Simulation summary

Calculations on I4BrCl in P1 with PBEsol+D3(BJ) (remark: doubtful: it includes the strain energy of another functional's geometry) yield a ΔE<sub>mix</sub> vs. P1 I<sub>2</sub>Br and P1 I<sub>2</sub>Cl of 1.196 meV/atom.